{"formula": "tetragonal F4 K2 Ni1", "sg": "I4/mmm, #139", "xc": "GGA-PBEsol", "remark": "not the ground state", "largest spin moment on one atom [μB]": 1.652, "experiment": "ordered moment 2 μB (F4 K2 Ni1 type, for Ni)"}